Crystal; Symmetry; Case; Method; Computed bandgap [eV]; lab value
CaCu4SbAs; Cmmm; at 3 GPa; WC; 0.00; -
HfGeO4; Cmmm; -3.6% biaxial strain in the (100) plane; r2SCANh; 3.34; -
ordered Ga0.5Al0.5Se; P-6m2; -; HSE06+D3; 1.94; -
Ag3AlGa2S6 (silver aluminum gallium sulfide); P31c; +2.4% uniaxial strain along [11-20], other dimensions held; B1WC; 2.06; -
tetragonal scheelite bismuth vanadate; -; -; HSE06; 3.26; -
Pb4SnS2Se3; R-3m; -1% biaxial strain in the (0001) plane; PBEsol; 0.00; -
intermetallic Nb4Al3; I4/mmm; -; vdW-DF3-opt2; 0.00; -
cubic potassium tantalate; -; started as P4mm; DD-r2SCANH; 4.01; band gap 3.5 eV (perovskite)
intermetallic FeGaAl; I4mm; at 8 GPa; HSE06; 0.99; -
Hf2ZrN; Cmmm; -; LDA; 0.00; -
AsAuF6; Fm-3m; -; r2SCAN; 0.80; -
Hf4ZrSe10; -; sheet; HSE06; 1.37; -
SrCaMg2Zn2Ge4; C222; +2% uniaxial strain along [001]; MS-B86bl; 0.00; -
Zn5HgSe3Te3; P3m1; at 1.5 GPa; HLE16; 1.33; -
AgIn2AsSe2; I-4m2; -; HSE06; 0.57; -
B27 titanium monosilicide; -; +1.2% shear strain between [001] and [100]; HSE06; 0.00; unstrained TiSi (Pnma): band gap 0 eV (metallic, no gap)